Calculated properties

| formula | space group | system | functional | remark | result |
|---|---|---|---|---|---|
| Ca4 H1 I1 P2 | R3̄m | - | LDA | doubtful: it includes the strain energy of another functional's geometry | formation energy per atom -1.25 eV/atom |
| wurtzite GaAs | P63mc | -1.5% biaxial strain in the (11-20) plane | PET-OMAD-S+D3(BJ) (machine-learned potential) | - | min. optical phonon freq. at Γ (imag. as negative) 43.43 cm-1 |
| RbK2ScCl6 | R-3 | +1.5% uniaxial strain along [11-20], other dimensions held | PBEsol | - | E(ε) − E(0) 0.635 meV atom⁻¹; σ (uniaxial, tension positive) 0.426 GPa |
| Bi1 Na1 O6 Zr2 | Imm2 | - | r2SCAN+D3(BJ)-ATM | - | min. optical phonon freq. at Γ (imag. as negative) 15.11 cm-1; mean high-frequency relative permittivity 5.002; isotropically averaged refractive index n(λ → ∞) 2.236 |
| ordered Sn₀.₅Ge₂.₅N₄ | Pm | - | PET-OMAD-S+D3(BJ) (machine-learned potential) | - | formation energy per atom -0.17 eV/atom |
| NiSbTe | Pmn21 | - | r2SCAN+SOC | - | theoretical bandgap energy 0.00 eV |
| Ga1 Na1 O4 Pb1 | I4̄ | - | HSE06 | - | density ρ 5.103 g/cm^3; mean distance to the closest neighbouring atom 1.943 Å; cell parameter a 5.410 Å; unit-cell parameter c 8.093 Å; mean bond length between the Pb site and its 4 nearest neighbours 2.052 Å |
| Cu2 Ge1 S2 Se1 | Imm2 | - | HSE06 | - | bulk modulus B 69 GPa |
| P2 Pb1 Zn1 | I4̄2d | - | PBEsol | - | average volume per atom 23.5 Å³ per atom |
| Ge3 S2 Se4 | P3̄m1 | - | LDA | - | DOS near E_F (about ±0.2 eV) 0.230 states/eV per atom |
| C1 Ga1 Sc2 | R3m | - | PBEsol | - | C13 42.28 GPa; C33 173.6 GPa; C44 28.82 GPa; Drude plasma energy ħω_p averaged over directions 3.470 eV; intraband plasma energy for polarisation parallel to the basal plane 4.053 eV; intraband plasma frequency ω_p (E ∥ c) 1.806 eV |
| Ga1 Pt2 Sb1 Zr2 | I4̄2d | uniaxially strained by +2.4% along [110] | PBEsol | doubtful | static ε_r 22.0 |
| As1 In1 O3 | R3m | - | PBEsol | without LO-TO splitting | maximum zone-center phonon frequency (no LO-TO splitting) 733 cm-1 |
| Ca5 O6 Sr1 | C2/m | - | PBEsol | - | transverse sound velocity v_t of the polycrystalline aggregate 4.453 km/s; Debye temperature Θ_D from the average sound velocity 607.5 K |
| Au4 Cu1 In7 | P4̄3m | - | r2SCAN | - | theoretical bandgap energy 0.00 eV |
| ordered In₀.₇₅Al₀.₂₅As₀.₅Sb₀.₅ | Pmm2 | uniaxially strained by +1% along [010] | GAM | without LO-TO splitting | maximum zone-center phonon frequency (no LO-TO splitting) 296 cm-1 |